Simulation summary

Crystal  Space group  Case  Functional  Theoretical band gap [eV]
ordered Ti0.75Hf0.25  Cmcm  -  PBEsol  0.00
stannous monofluorophosphate  P21/c  free-standing 2D crystal, 1-layer slab  HSE06  5.00